Calculated properties

- TiZrC2 (R-3m), neutral interstitial O atom (O_i), 28 atoms/cell: PBE N(E) within ~0.4 eV of EF 0.187 states/eV per atom